a free-standing GeO₂(101) thin film (rutile, P42/mnm, 6 cation layers) (2×1 in-plane cell, uptake of 1 H₂O per face per 46 Å²) was studied in one-shot HSE06 on r2SCAN+rVV10 orbitals and geometries (remark: this method missed its lab check; sensitive to the arrangement of H; the k-mesh can miss a band edge), where its ionization energy (IE) from the bulk VBM to the mean vacuum level of the two faces equals 8.75 eV.
a free-standing ZrO₂ slab (parent phase: antipolar orthorhombic Pbca, orientation: (211), cation layers: 5) (hkl in the 10.1 × 5.3 × 5.1 Å cell setting, 4 H₂O/91 Å² adsorbed on each face) was studied in r2SCAN+rVV10 (remark: not checked against measurements; sensitive to the arrangement of H; the k-mesh can miss a band edge), where its average ionization potential of the two surfaces equals 6.41 eV, its mean electron affinity of the two faces equals 1.99 eV and its computed energy band gap (counting any surface states) equals 4.42 eV.
Within HSE06 on r2SCAN+rVV10 geometries, a free-standing (100) film of 6 cation layers cut from monoclinic (P21/c) HfO2 (with 1 × (O replaced by 2 Cl) on each face per 27 Å² cell) (remark: not checked against measurements; the k-mesh can miss a band edge) is found to have an average ionization potential of the two surfaces of 8.84 eV, a mean electron affinity of the two faces of 3.61 eV and a computed energy band gap (counting any surface states) of 5.24 eV.
a freestanding Hf₀.₅Zr₀.₅O₂ membrane with (101) faces and 8 cation layers, derived from the polar oIII polymorph (Pca2_1) ([001] polar axis, Hf and Zr on alternating atomic planes, pristine surfaces) was studied in HSE06 on r2SCAN+rVV10 geometries (remark: not checked against measurements; the k-mesh can miss a band edge), where its ionization potential (IP) on the positive-polarization side equals 5.16 eV, its IP (P⁻ surface) equals 7.42 eV, its electron affinity (EA) on the face with positive polarisation charge equals 1.55 eV, its EA of the negatively polarized surface equals 3.81 eV and its computed energy band gap (counting any surface states) equals 3.61 eV.
Within r2SCAN+rVV10, a free-standing (-111) film of 6 cation layers cut from monoclinic (P21/c) ZrO2 (bare, doped with 1 Si for Zr per 44 Å² cell, dopants in the middle layers) (remark: not checked against measurements; the k-mesh can miss a band edge) is found to have an ionization energy (IE) on the side with the higher vacuum energy of 6.89 eV, an ionization energy (IE) on the side with the lower vacuum energy of 6.44 eV, an EA (higher-vacuum-level surface) of 3.26 eV, an E_vac − E_CBM on the side where the vacuum level is lower of 2.81 eV and a computed energy band gap (counting any surface states) of 3.63 eV.
a free-standing (-111) film of 6 cation layers cut from monoclinic (P21/c) Hf0.5Zr0.5O2 (Hf and Zr in alternate planes, bare, doped with 2 Gd for Hf and 1 O vacancy per 44 Å² cell, dopants in the outermost cation layer) was studied in r2SCAN+rVV10 (remark: not checked against measurements; the k-mesh can miss a band edge; 4f levels left out), where its dopant-side surface ionization potential equals 5.66 eV, its ionization potential on the side away from the dopants equals 6.83 eV, its electron affinity of the surface near the dopants equals 1.77 eV, its electron affinity χ on the far side of the film equals 2.94 eV and its computed energy band gap (counting any surface states) equals 3.89 eV.
Within one-shot HSE06 on r2SCAN+rVV10 orbitals and geometries, an unsupported (001) thin film of β-phase (C2/m) Ga₂O₃ with a thickness of 6 cation layers (indexed on a 12.2 × 3.0 × 5.8 Å cell, 2×1 cell, with 1 × (O replaced by 2 F) on each face per 37 Å² cell) (remark: not checked against measurements; the k-mesh can miss a band edge) is found to have an average ionization potential of the two surfaces of 8.38 eV, a mean electron affinity of the two faces of 5.21 eV and a computed energy band gap (counting any surface states) of 3.17 eV.
a free-standing TiO₂(110) thin film (rutile, P42/mnm, 4 cation layers) (2×1 cell, with 1 × (O replaced by 2 F) on each face per 38 Å² cell) was studied in r2SCAN+rVV10 (remark: not checked against measurements; the k-mesh can miss a band edge), where its average ionization potential of the two surfaces equals 8.31 eV, its mean electron affinity of the two faces equals 5.83 eV and its computed energy band gap (counting any surface states) equals 2.47 eV.
Within one-shot HSE06 on r2SCAN+rVV10 orbitals and geometries, a freestanding HfO₂ membrane with (001) faces and 6 cation layers, derived from the polar oIII polymorph (Pca2_1) (polar axis c, 1×2 cell, with 2 × (OH⁻ added on the positive face and H⁺ added on the negative face), doped with 1 Ta for Hf and 1 N for O per 52 Å² cell, dopants in the middle layers) (remark: not checked against measurements; sensitive to the arrangement of H; the k-mesh can miss a band edge) is found to have an ionization potential (IP) on the positive-polarization side of 6.87 eV, an IP (P⁻ surface) of 5.92 eV, an electron affinity (EA) on the face with positive polarisation charge of 2.27 eV, an EA of the negatively polarized surface of 1.32 eV and a computed energy band gap (counting any surface states) of 4.60 eV.
Within r2SCAN+rVV10, a vacuum-separated HfO₂ (-111) slab containing 6 cation layers and constructed from the monoclinic structure (space group P21/c) (2×1 cell, bare, doped with 2 Al for Hf and 1 O vacancy per 87 Å² cell, dopants in the middle layers) (remark: not checked against measurements; the k-mesh can miss a band edge) is found to have an ionization energy (IE) on the side with the higher vacuum energy of 6.85 eV, an ionization energy (IE) on the side with the lower vacuum energy of 6.82 eV, an EA (higher-vacuum-level surface) of 2.65 eV, an E_vac − E_CBM on the side where the vacuum level is lower of 2.62 eV and a computed energy band gap (counting any surface states) of 4.20 eV.
a freestanding HfO₂ membrane with (001) faces and 6 cation layers, derived from the polar oIII polymorph (Pca2_1) (polar c axis, 1×2 cell, 2 OH⁻ on the P+ face, 2 H⁺ on the P− face and 1 Ce_Hf per 52 Å², Ce in the P+ surface cation layer) was studied in r2SCAN+rVV10 (remark: not checked against measurements; sensitive to the arrangement of H; the k-mesh can miss a band edge), where its ionization potential (IP) on the positive-polarization side equals 6.88 eV, its IP (P⁻ surface) equals 5.78 eV, its electron affinity (EA) on the face with positive polarisation charge equals 4.94 eV, its EA of the negatively polarized surface equals 3.84 eV and its computed energy band gap (counting any surface states) equals 1.94 eV.
the 5-cation-layer free-standing (100) slab of C2/m θ-Al₂O₃ (indices based on a 11.8 × 2.9 × 5.6 Å unit cell, bare surfaces) was studied in one-shot HSE06 on r2SCAN+rVV10 orbitals and geometries (remark: this method missed its lab check; the k-mesh can miss a band edge), where its bulk-based ionization potential (IP) of the surface with higher E_vac equals 10.50 eV and its bulk-referenced ionization potential on the side with the lower vacuum level equals 7.88 eV.
Within r2SCAN+rVV10, a free-standing (110) film of 16 cation layers cut from zinc blende (F-43m) GaN (indices based on a 4.5 × 4.5 × 4.5 Å unit cell, bare surfaces) (remark: not checked against measurements; the k-mesh can miss a band edge) is found to have an average ionization potential of the two surfaces of 5.98 eV, a mean electron affinity of the two faces of 4.06 eV and a computed energy band gap (counting any surface states) of 1.92 eV.
Within r2SCAN+rVV10, a free-standing (-111) film of 6 cation layers cut from monoclinic (P21/c) HfO2 (bare, doped with 1 Mg for Hf and 1 O vacancy per 44 Å² cell, dopants in the middle layers) (remark: not checked against measurements; the k-mesh can miss a band edge) is found to have an ionization energy (IE) on the side with the higher vacuum energy of 6.84 eV, an ionization energy (IE) on the side with the lower vacuum energy of 6.64 eV, an EA (higher-vacuum-level surface) of 3.32 eV, an E_vac − E_CBM on the side where the vacuum level is lower of 3.11 eV and a computed energy band gap (counting any surface states) of 3.53 eV.
Within one-shot HSE06 on r2SCAN+rVV10 orbitals and geometries, a cubic MgO (110) slab model (rock salt, Fm-3m, 10 cation layers, no substrate) (equilibrium in-plane lattice, per-area values based on the as-cut area, adsorbate-free) (remark: this method missed its lab check; the k-mesh can miss a band edge) is found to have an ionization energy (IE) from the bulk VBM to the mean vacuum level of the two faces of 6.57 eV.